Simulation summary

r2SCAN+rVV10//rev-vdW-DF2 predicts that Cl-precovered Ir(111) (7.8 Cl per nm²) with adsorbed Si2H6 (surface cell area 1.03 nm²) (remark: the same calculation in rev-vdW-DF2 missed its lab check on clean surfaces; the layer rearranges into a higher form than its reference, and a lower one may exist; a pose with a barely broken bond is lower; an adsorbed state may be short-lived; it may split as it lands; the search may have missed a lower arrangement of the layer) has an adsorption energy E_ads (negative = bound) of -0.82 eV.

rev-vdW-DF2 predicts that Al(C2H5)3(ads) on Al3Sc(111) (Al/Sc-terminated, precovered with Cp at 2.5 × 10¹⁴ cm⁻²) (surface cell area 2.03 nm²) (remark: this method missed its lab check on clean surfaces; the surface itself rearranges) has an adsorption energy E_ads (negative = bound) of -1.01 eV.

HSE06-D3//r2SCAN+rVV10 gives Ru(EtCp)2 adsorbed on fluorinated anatase TiO2(101), with 5.2 terminal F and 5.2 bridging F per nm² (molecular adsorption, coverage 0.86 nm⁻²) (remark: not checked against measurements; the program warned about an electronic state; the gap nearly closes, so it's sensitive to the cell and method) an adsorption energy (negative if bound) of -1.01 eV.

optB88-vdW//rev-vdW-DF2 predicts that AlH2(CH3) adsorbed on the Al-terminated Ni2Al3(10-11) surface (remark: the same calculation in rev-vdW-DF2 missed its lab check) has an adsorption energy E_ads (negative = bound) of -2.28 eV and a formation energy referenced to solid Al and gas-phase CH4 and H2 of -0.88 eV.